Calculated properties

Within RPBE on rescaled PBEsol geometries, the (5 4 -1)-oriented surface of cubic Ta (Im-3m) (vicinal to (110), no surface reconstruction) (remark: not checked against measurements) is found to have a surface energy of 2.38 J/m².
Within r2SCAN, the tetragonal (P42/nmc) phase of Hf0.5Zr0.5O2 doped with Y on 18.8% of cation sites, with 4.69% of the O sites vacant for charge compensation (stress-free, Hf13Zr13Y6O61 SQS supercell, one configuration) (remark: the same calculation in r2SCAN+rVV10 missed its lab check; the tetragonal cell is distorted, and is tetragonal only on average; nearer to cubic than to tetragonal) is found to have a mean static permittivity (at fixed strain) of 30.7, a lowest principal static permittivity (at fixed strain) of 27.0, a middle principal static permittivity (at fixed strain) of 27.4 and a highest principal static permittivity (at fixed strain) of 37.6.